DFT results

| crystal | space group | system | method | result |
|---|---|---|---|---|
| Sc3CdN | Pm-3m | (110) surface | DFT-r2SCAN | surface energy per unit area 1.9 J m⁻² |
| Tl4SeI2(101) surface | #55 | - | r2SCAN+rVV10 | surface energy per unit area 0.2 J m⁻² |
| NaMgF3 | Pnma | - | DFT-HSE06 | theoretical E_g^dir 9.41 eV |
| Co2La2O3Se2 | #139 | - | derived from the RPA on the spins' coupling (on r2SCAN+U's orbitals) | RPA stabilisation of the most favourable antiparallel state with respect to the ferromagnet 22 meV per magnetic atom |